Simulation summary

At the DFT-r2SCAN level, BiHgSbS4 (C2/m) shows a band gap Eg neglecting spin-orbit coupling (r2SCAN) of 1.28 eV. At the DFT-r2SCAN level, Ca2B6O11 (P21/c) shows a band gap Eg neglecting spin-orbit coupling (r2SCAN) of 6.31 eV. According to DFT-r2SCAN, CaLaCuS3 (Pnma) has a band gap Eg neglecting spin-orbit coupling (r2SCAN) of 1.33 eV. At the DFT-r2SCAN level, Ga2BiP (I-42d) shows a band gap Eg neglecting spin-orbit coupling (r2SCAN) of 0.24 eV. According to DFT-r2SCAN, GaC4N2H4I3 (P-1) has a band gap Eg neglecting spin-orbit coupling (r2SCAN) of 2.49 eV. At the DFT-r2SCAN level, ordered Ge0.3125Si0.6875 (P1) shows a band gap Eg neglecting spin-orbit coupling (r2SCAN) of 0.74 eV. At the DFT-r2SCAN level, CH4LiO3P (P21/c) shows a band gap Eg neglecting spin-orbit coupling (r2SCAN) of 6.46 eV. According to DFT-r2SCAN, CuSe2Br (P21/c) has a band gap Eg neglecting spin-orbit coupling (r2SCAN) of 0.83 eV. At the DFT-r2SCAN level, MgO (P42/mnm) shows a band gap Eg neglecting spin-orbit coupling (r2SCAN) of 4.16 eV. In experiments on MgO (magnesia, Fm-3m), the band gap is 7.8 eV. At the DFT-r2SCAN level, C12H24Br2N6S3Zn (R3) shows a band gap Eg neglecting spin-orbit coupling (r2SCAN) of 4.45 eV. At the DFT-r2SCAN level, ordered Cs0.75Li0.25F (C2/m) shows a band gap Eg neglecting spin-orbit coupling (r2SCAN) of 6.65 eV. According to DFT-r2SCAN, C9H6FNO2 (P21/c) has a band gap Eg neglecting spin-orbit coupling (r2SCAN) of 3.25 eV. According to DFT-r2SCAN, Mg2PBr (R-3m) has a band gap Eg neglecting spin-orbit coupling (r2SCAN) of 1.64 eV. According to DFT-r2SCAN, cubic Na3Sb has a band gap Eg neglecting spin-orbit coupling (r2SCAN) of 1.20 eV. Experiment gives Na3Sb (hexagonal, Na3As type, P63/mmc) a band gap of 1.1 eV (n-type). According to DFT-r2SCAN, Hg2As3Cl (C2/c) has a band gap Eg neglecting spin-orbit coupling (r2SCAN) of 1.24 eV. At the DFT-r2SCAN level, C14H24N6O12S2Zn (P-1) shows a band gap Eg neglecting spin-orbit coupling (r2SCAN) of 2.34 eV. At the DFT-r2SCAN level, BaIn2Te4 (P4/nbm) shows a band gap Eg neglecting spin-orbit coupling (r2SCAN) of 1.22 eV. According to DFT-r2SCAN, Cs4YAc3O8 (R-3m) has a band gap Eg neglecting spin-orbit coupling (r2SCAN) of 2.62 eV. According to DFT-r2SCAN, RbSrAs (P4/nmm) has a band gap Eg neglecting spin-orbit coupling (r2SCAN) of 1.37 eV. According to DFT-r2SCAN, K2CaMgP2 (Ibam) has a band gap Eg neglecting spin-orbit coupling (r2SCAN) of 2.14 eV. According to DFT-r2SCAN, Y2W2O7(TeO3)2 (P-1) has a band gap Eg neglecting spin-orbit coupling (r2SCAN) of 3.54 eV. At the DFT-r2SCAN level, Ba2HfTiS6 (Fm-3m) shows a band gap Eg neglecting spin-orbit coupling (r2SCAN) of 0.31 eV. According to DFT-r2SCAN, LiNb6Cl19 (Pmma) has a band gap Eg neglecting spin-orbit coupling (r2SCAN) of 0.95 eV. According to DFT-r2SCAN, KSrP (Pnma) has a band gap Eg neglecting spin-orbit coupling (r2SCAN) of 1.70 eV. According to DFT-r2SCAN, KSc2InS4 (P-6m2) has a band gap Eg neglecting spin-orbit coupling (r2SCAN) of 1.40 eV. At the DFT-r2SCAN level, RbY(SeO4)2 (P-3) shows a band gap Eg neglecting spin-orbit coupling (r2SCAN) of 4.93 eV. According to DFT-r2SCAN, KLiSnCl6 (P-31c) has a band gap Eg neglecting spin-orbit coupling (r2SCAN) of 3.65 eV. At the DFT-r2SCAN level, C13H10CrO5 (P-1) shows a band gap Eg neglecting spin-orbit coupling (r2SCAN) of 2.37 eV. According to DFT-r2SCAN, Mg6CdZnO8 (P4/mmm) has a band gap Eg neglecting spin-orbit coupling (r2SCAN) of 2.02 eV. At the DFT-r2SCAN level, C7H11N3O3 (P-1) shows a band gap Eg neglecting spin-orbit coupling (r2SCAN) of 2.71 eV. At the DFT-r2SCAN level, PbCd2HfO6 (R3) shows a band gap Eg neglecting spin-orbit coupling (r2SCAN) of 1.81 eV. At the DFT-r2SCAN level, CuScSe2 (Pnma) shows a band gap Eg neglecting spin-orbit coupling (r2SCAN) of 1.11 eV.